Simulation summary

Within DFT-PBEsol, B2NP (P3m1) (+1% biaxial strain in the (10-10) plane) (remark: without LO-TO splitting) is found to have a highest phonon wavenumber at q = 0 (without LO–TO splitting) of 944 cm⁻¹.

Measurements on unstrained RuO2 (rutile, P42/mnm) find a highest zone-centre phonon of 715 cm⁻¹ (B2g, highest of Raman-active modes only, Raman scattering). Within SevenNet-l3i5 (machine-learned potential), rutile-type ruthenium(IV) oxide (+3% equibiaxial strain in (110)) (remark: without LO-TO splitting) is found to have a highest phonon wavenumber at q = 0 (without LO–TO splitting) of 580 cm⁻¹.

Within SevenNet-0 (machine-learned potential), Sr2CuGe (R3m, no. 160) (remark: without LO-TO splitting) is found to have a highest phonon wavenumber at q = 0 (without LO–TO splitting) of 154 cm⁻¹.

Ti4WCo3 (P4/mmm) was studied in EAM (force field) (remark: without LO-TO splitting), where its highest phonon wavenumber at q = 0 (without LO–TO splitting) equals 267 cm⁻¹.

Within N12, GaNbO4 (F-43m) (remark: without LO-TO splitting) is found to have a highest phonon wavenumber at q = 0 (without LO–TO splitting) of 1017 cm⁻¹.

Within hybrid DFT (HSE06), CaCuSn (P4/nmm, no. 129) (remark: without LO-TO splitting) is found to have a highest phonon wavenumber at q = 0 (without LO–TO splitting) of 191 cm⁻¹.

Within PET-MAD-S 1.6 (machine-learned potential), V2GeSi3 (Amm2) (remark: without LO-TO splitting) is found to have a highest phonon wavenumber at q = 0 (without LO–TO splitting) of 384 cm⁻¹.

Ti2W5 (R-3m, no. 166) was studied in EAM (force field) (remark: without LO-TO splitting), where its highest phonon wavenumber at q = 0 (without LO–TO splitting) equals 298 cm⁻¹.

Within HISS, MgLu2Zn (Fm-3m) (remark: without LO-TO splitting) is found to have a highest phonon wavenumber at q = 0 (without LO–TO splitting) of 241 cm⁻¹.

Within DFT (r2SCAN), ZnLiVO4 (Cmcm, no. 63) (under an applied pressure of 5 GPa) (remark: without LO-TO splitting) is found to have a highest phonon wavenumber at q = 0 (without LO–TO splitting) of 910 cm⁻¹.

Within HISS, LiZn2AlSe4 (I-42m) (remark: without LO-TO splitting) is found to have a highest phonon wavenumber at q = 0 (without LO–TO splitting) of 378 cm⁻¹.

Within DFT (r2SCAN), Y6BiO12 (R-3, no. 148) (-1.5% equibiaxial strain in (11-20)) (remark: without LO-TO splitting) is found to have a highest phonon wavenumber at q = 0 (without LO–TO splitting) of 649 cm⁻¹.

Within PET-OMat-S (machine-learned potential), MgZnS2 (I-42d, no. 122) (remark: without LO-TO splitting) is found to have a highest phonon wavenumber at q = 0 (without LO–TO splitting) of 339 cm⁻¹.

TaNi5Al4 (P4/mmm, no. 123) was studied in hybrid DFT (HSE06) (remark: without LO-TO splitting), where its highest phonon wavenumber at q = 0 (without LO–TO splitting) equals 338 cm⁻¹.

Within DFT (r2SCAN), CaRu2GeAs (I4mm, no. 107) (remark: without LO-TO splitting) is found to have a highest phonon wavenumber at q = 0 (without LO–TO splitting) of 283 cm⁻¹.

Within MEAM (force field), D022 VNi3 (remark: without LO-TO splitting) is found to have a highest phonon wavenumber at q = 0 (without LO–TO splitting) of 426 cm⁻¹.